Crystal  Space group  System  Functional  Remark  Result
C5NbTa2Ti2  R-3m, rhombohedral  -  DFT-HSE06  -  density of states N(E) averaged over approximately E_F ± 0.4 eV 0.235 states/eV per atom
Al4As3P  Pm, monoclinic  neutral Al on the P site, 32-atom cell, from the pure elements  MACE-MPA-0 (machine-learned potential)  -  E_f 2.8 eV
ScTi3  Cmcm, orthorhombic  (001)-oriented surface, 7.0 Å film  DFT (LDA)  -  work function 3.4 eV
AuMg4Sn  R-3m, rhombohedral  substitutional Zn impurity at the Mg site (10-fold site), 1 in 16  DFT-r2SCAN  -  density of states N(E) averaged over approximately E_F ± 0.4 eV 0.356 states/eV per atom
In2PSb  P1, triclinic  neutral vacancy on the P sublattice (site 1 of 2), 36-atom cell, from the pure elements  DFT-HSE06  doubtful: it includes the strain energy of another functional's geometry  E_f 2.4 eV
HfPtNiZn  F-43m  neutral Zn-on-Pt antisite, 32-atom cell  DFT-r2SCAN  -  average outward displacement of the defect's nearest neighbors -0.021 Å; maximum host-atom displacement 0.067 Å
Fe2Ru2V3  R-3m, rhombohedral  -  DFT-PBEsol  -  K_0 208 GPa
Ge2SeTe  R3m, rhombohedral  isolated sheet, 1 layer  vdW-DF-cx  doubtful  EA 3.3 eV